## a single Ru adatom on Cu(110) under 3% of biaxial tension
RPBE results
remark: not checked against measurements; the adatom is metastable, as it's lower once it enters or rearranges the surface
hopping diffusion barrier in the easiest direction: 0.365 eV
hopping diffusion barrier in the second easiest direction: 1.546 eV
barrier for exchange with a surface atom: 0.327 eV

## Ru monomer on W(110) with a quarter of the first-layer atoms replaced by Ge
PBEsol results
remark: not checked against measurements; the added element's arrangement is assumed
hopping diffusion barrier in the easiest direction: 0.869 eV
barrier for exchange with a surface atom: 0.214 eV